* Sr₂Mg₅Si₃ (P4mm, No. 99), V_Si (q = 0) (site 2 of 3), 30-site supercell: HSE06 near-Fermi-level density of states (DOS, window half-width ≈ 0.4 eV) 0.209 states/eV per atom
* BaSrCrO₄ (P2₁/m, No. 11): GGA-PBEsol (remark: without LO-TO splitting) maximum zone-center phonon frequency (no LO-TO splitting) 736 cm^-1
* In₅AlAs₂Sb₄ (P1, No. 1), P_Sb (site 2 of 4), substituted fraction x = 1/12: HISS (remark: doubtful) calculated widest band gap in the vicinity of the Fermi level 0.389 eV, calculated gap between the highest occupied and lowest unoccupied levels 0.389 eV
* CsVMo₂O₈ (P-3m1, No. 164), (10-10) facet, t_film = 14.7 Å: v2-sregTM net spin moment 0.17 μ_B/atom
* ordered Sc₂In₀.₅Al₀.₅ (P-6m2, No. 187), (11-20) facet, t_film = 9.8 Å: HSE06 (remark: doubtful: it includes the strain energy of another functional's geometry) surface energy σ 1.23 J/m²
* BaAu2AgGa (I-4m2), neutral Ga vacancy, 25-atom cell: r²SCAN mean outward NN displacement Δr around the defect 0.314 Å, maximum change in position of a host atom 0.343 Å
* ordered Ge₀.₈₇₅Si₀.₁₂₅ (Pm, No. 6): r2SCAN+rVV10 calculated widest band gap in the vicinity of the Fermi level 0.239 eV, calculated gap between the highest occupied and lowest unoccupied levels 0.239 eV
* Au4AgCu2 (Pbam), Pd substituting for Au (12-fold site), 1 in 16: vdW-DF-cx (remark: doubtful: it includes the strain energy of another functional's geometry) ΔE_sub -0.22 eV
* Al₅AsTeSe₃ (Imm2, No. 44): r²SCAN polycrystalline transverse sound velocity 1.865 km s⁻¹, Θ_D (elastic) 227.4 K
* HfTeHI (R3m), sheet, 1 layer: rVV10 (remark: doubtful) ionization potential (IP) 4.50 eV
* WSnS₂Se₂ (Cm, No. 8), freestanding sheet, 3L: HSE06 calculated band gap E_g 0.00 eV
* ordered Hf₀.₈₇₅Zr₀.₁₂₅N (P-1, No. 2), C_N (site 3 of 4), substituted fraction x = 1/16: r²SCAN near-Fermi-level density of states (DOS, window half-width ≈ 0.4 eV) 0.298 states/eV per atom
* SrAuSi (P-6m2, No. 187): TM (remark: doubtful) near-Fermi-level density of states (DOS, window half-width ≈ 0.4 eV) 0.526 states/eV per atom
* BaGaAlTe4, (100) film, about 8 Å thick (on the ordered crystal's own axes), with S for the outermost Te: r²SCAN ionization potential (IP) 5.72 eV
* RhTeBr (P3m1), sheet, 3 layers: HISS calculated band gap E_g 1.26 eV
* MgPb2Sn2Se5 (Imm2), (100) surface, 8.3 Å film: TASK ionization potential (IP) 4.45 eV
* Sc₈BiSb₅ (I-4, No. 82), Pb_Sb (site 1 of 2), substituted fraction x = 1/10: AM05 near-Fermi-level density of states (DOS, window half-width ≈ 0.4 eV) 0.959 states/eV per atom
* barium silicofluoride (BaSiF₆) (Fm-3m, No. 225), (001) facet, t_film = 12.8 Å: HSE06 surface energy σ 0.26 J/m²
* Li₅Sc₃ (Cmmm, No. 65): HSE06 near-Fermi-level density of states (DOS, window half-width ≈ 0.4 eV) 0.866 states/eV per atom, shear modulus (VRH average) 10.44 GPa, polycrystalline Young's modulus (Hill) 27.98 GPa, VRH Poisson's ratio 0.340, aggregate compressional wave velocity V_P 5.115 km s⁻¹, polycrystalline transverse sound velocity 2.521 km s⁻¹
* Ba2MnO4 (I4/mmm), (100) surface, 9.8 Å film: HSE06 (remark: not the ground state) calculated band gap E_g 0.00 eV
* FeRh2S4 (I41/amd): r²SCAN near-Fermi-level density of states (DOS, window half-width ≈ 0.4 eV) 0.571 states/eV per atom
* Ir₂Ni₅Ga (Fmmm, No. 69), (110) facet, t_film = 4.2 Å: HSE12s calculated band gap E_g 0.00 eV
* Rh₂Ga₂Ge (P-3m1, No. 164), V_Ge (q = 0), 30-site supercell: GGA-PBEsol near-Fermi-level density of states (DOS, window half-width ≈ 0.4 eV) 0.548 states/eV per atom
* YNiAl₃ (Pnma, No. 62), (010) facet, t_film = 6.0 Å: LDA (remark: doubtful: it includes the strain energy of another functional's geometry) surface energy σ 1.77 J/m²
* CrMn2Si (P4/mmm), (110) surface, 3.9 Å film: GGA-PBEsol (remark: doubtful: the average over energy may be far from the value at the Fermi level itself, and can even change the other way) near-Fermi-level density of states (DOS, window half-width ≈ 0.2 eV) 0.736 states/eV per atom
* CsC₂O₂ (C2/m, No. 12), V_O (q = 0), 40 atoms per supercell, pure elements as reference: r²SCAN defect formation energy 4.35 eV
* V₅InC₂ (Immm, No. 71): HSE06 average volume per atom 11.8 Å3/atom
* Nb₅B₂P (Fmmm, No. 69), C_P, substituted fraction x = 1/4: r²SCAN (remark: doubtful: the average over energy may be far from the value at the Fermi level itself, and can even change the other way) near-Fermi-level density of states (DOS, window half-width ≈ 0.4 eV) 0.264 states/eV per atom
* Nb₆PdGa (Pm-3, No. 200), Si_Ga, substituted fraction x = 1/4: AM05 near-Fermi-level density of states (DOS, window half-width ≈ 0.4 eV) 1.203 states/eV per atom
* La8Al2Ge (C2/m), (100) surface, 8.8 Å film: r2SCAN+SOC E_vac − E_F 2.69 eV
* FeAlSi (I4mm, No. 107), Zn_Al, substituted fraction x = 1/9: PBEsol+DMFT largest local d moment surviving at long times in the paramagnet 0.632 Bohr magnetons, highest instantaneous on-site magnetic moment of the d electrons 1.687 Bohr magnetons
* CsPb2F5 (I4/mmm): HSE06 calculated widest band gap in the vicinity of the Fermi level 4.921 eV, calculated gap between the highest occupied and lowest unoccupied levels 4.921 eV